Computed values

According to r2SCAN ΔSCF on r2SCAN+rVV10 geometries, a C atom (in C4H11O2Si; bonded to 3 H and O) of the adsorbed product of the step O-Si(nPr)(OMe)2* + H2O → O-Si(nPr)(OH)(OMe)* + MeOH (earlier: Si(nPr)(OMe)3 binds at O-H and loses OMe as MeOH) on SiO2 (amorphous, 4.1 surface OH per nm²) (coverage 0.69 per nm²) (remark: not checked against measurements; one small patch, and a learned potential made the glass; the surface is metastable, as it has a lower form; the product may have lower forms) has a core-level C 1s binding-energy shift (relative to C bonded to 3 H and O in gaseous Si(nPr)(OMe)3, a mean over 3 such atoms) of -0.10 eV, an initial-state part of the C 1s shift (relative to C bonded to 3 H and O in gaseous Si(nPr)(OMe)3, a mean over 3 such atoms) of 0.41 eV and a final-state (screening) part of the C 1s shift (relative to C bonded to 3 H and O in gaseous Si(nPr)(OMe)3, a mean over 3 such atoms) of -0.51 eV.